tetragonal BaZnAg3 in I4mm by DFT-HSE06 => elastic constant C33 58.38 GPa, elastic constant C44 16.57 GPa, VRH Poisson's ratio 0.397, polycrystalline longitudinal sound velocity 2.853 km/s, speed of sound (shear waves, polycrystal) 1.178 km/s, θD from elastic constants 135.9 K